Calculated properties

marcasite-type FeSe2 (space group Pnnm), -2% uniaxial strain along [001] | GGA-PBEsol | longest Se–X distance (X = first-shell neighbor) 2.562 angstrom | average lateral strain 0.512 %